Calculated properties

Within r2SCAN+rVV10, the reaction Sn-O + H2O → Sn-OH + H-O of one molecule with one Sn-O bond in SnO2 in non-crystalline form (initial structure without the molecule, one site selected for a low TS, d(Sn–O) = 1.93 Å, ∠Sn–O–Sn = 128°, neighbors: 5 O (attacked Sn), 2 Sn (leaving O)) (remark: a learned potential made the glass) is found to have a Bader atomic charge Q of the attacked tin centre of 2.50 e and a partial charge (Bader) on the leaving O of -1.23 e.